DFT results

RbIrTe2 (R-3m), Ru substituting for Ir, 1 in 7 by revPBE0 -> net spin moment of the cell 1 μB, largest spin moment on one atom 0.915 μB
chalcopyrite As₂CdSi (I4̄2d, #122), Zr_Cd, site fraction 1/8 by r²SCAN+D3(BJ)-ATM -> net spin moment of the cell 2 μB, largest spin moment on one atom 0.888 μB
Al₅In₃N₈ (Cm, #8), neutral V_In (site 3 of 3), periodic cell with 48 atoms by r²SCAN+D3(BJ) -> net spin moment of the cell 3 μB, largest spin moment on one atom 0.602 μB
As₂GaIn₃P₂ (P4̄m2, #115), Pb_In (site 3 of 3), site fraction 1/12 by SOGGA (remark: doubtful) -> net spin moment of the cell 0.204 μB, largest spin moment on one atom 0.025 μB
GeCu2O4 (C2/c), V substituting for Ge, 1 in 4 by r²SCAN (remark: doubtful) -> net spin moment of the cell 0.000 μB, largest spin moment on one atom 0.628 μB
LiNbO3-type MgO₃Ti, Fe_Mg, site fraction 1/8 by r²SCAN -> net spin moment of the cell 4 μB, largest spin moment on one atom 3.613 μB
Y3ScO6 (R-3), Mn substituting for Sc (site 2 of 2), 1 in 4 by r²SCAN (remark: doubtful: two programs disagree under PBEsol) -> net spin moment of the cell 2.001 μB, largest spin moment on one atom 1.924 μB
As₂Cl₉Cs₃ (P3̄m1, #164), Ba_Cs (site 2 of 2), site fraction 1/6 by MS-PBEl -> net spin moment of the cell 1 μB, largest spin moment on one atom 0.417 μB